Calculated properties

Formula & Symmetry & Theory & Remark & Mixing energy relative to Co₉Ag₂Cu and Ir₉Ag₂Cu in the Pm structure [meV atom⁻¹] \\
\hline
monoclinic Co₃Ir₆Ag₂Cu & Pm, No. 6 & DFT-r2SCAN & doubtful: it includes the strain energy of another functional's geometry & -1.315 \\